| compound | symmetry | method | result |
|---|---|---|---|
| La2RhPd4Sb3 | P-4m2 | r2SCAN | states at the Fermi level per eV per atom of its element (La 5d) 0.63; states at the Fermi level per eV per atom of its element (La 4f) 0.12; states at the Fermi level per eV per atom of its element (Rh 4d) 1.55; states at the Fermi level per eV per atom of its element (Pd 4d) 0.39; states at the Fermi level per eV per atom of its element (Sb 5s) 0.039; states at the Fermi level per eV per atom of its element (Sb 5p) 0.58 |
| Hf4AuSi4 | C2/m | r2SCAN | states at the Fermi level per eV per atom of its element (Hf 5d) 0.60; states at the Fermi level per eV per atom of its element (Au 5d) 0.14; states at the Fermi level per eV per atom of its element (Si 3p) 0.11 |
| ScAg2Au | No. 119 | r2SCAN | states at the Fermi level per eV per atom of its element (Sc 3d) 0.91; states at the Fermi level per eV per atom of its element (Ag 4d) 0.046; states at the Fermi level per eV per atom of its element (Au 5d) 0.062 |
| SnAs2Po4 | No. 166 | r²SCAN+rVV10 | states at the Fermi level per eV per atom of its element (As 4s) 0.003; states at the Fermi level per eV per atom of its element (As 4p) 0.045; states at the Fermi level per eV per atom of its element (Sn 5s) 0.021; states at the Fermi level per eV per atom of its element (Sn 5p) 0.031; states at the Fermi level per eV per atom of its element (Po 6p) 0.045 |
| V2Rh2Pd | No. 127 | r2SCAN | states at the Fermi level per eV per atom of its element (V 3d) 1.10; states at the Fermi level per eV per atom of its element (Rh 4d) 0.32; states at the Fermi level per eV per atom of its element (Pd 4d) 0.33 |
| BaRu2Ge2 | No. 139 | r2SCAN | states at the Fermi level per eV per atom of its element (Ba 5d) 0.29; states at the Fermi level per eV per atom of its element (Ru 4d) 0.51; states at the Fermi level per eV per atom of its element (Ge 4s) 0.024; states at the Fermi level per eV per atom of its element (Ge 4p) 0.20 |
| BaYSn2 | No. 123 | r2SCAN | states at the Fermi level per eV per atom of its element (Ba 5d) 0.55; states at the Fermi level per eV per atom of its element (Y 4d) 0.47; states at the Fermi level per eV per atom of its element (Sn 5s) 0.020; states at the Fermi level per eV per atom of its element (Sn 5p) 0.39 |
| CaGa | No. 139 | r2SCAN | states at the Fermi level per eV per atom of its element (Ca 3d) 0.36; states at the Fermi level per eV per atom of its element (Ga 4s) 0.024; states at the Fermi level per eV per atom of its element (Ga 4p) 0.56 |